First-principles data

formula	symmetry	case	theory	result
BrClF4K6	C2/m, No. 12	-	SevenNet-l3i5 (machine-learned potential)	polycrystalline transverse sound velocity 2.140 km s⁻¹; θ_D from elastic constants 239.7 K
AlC2Ta3 MAX phase	-	+1.5% strain along the [0001] axis, no transverse cell relaxation	r²SCAN	calculated E_g 0.0 eV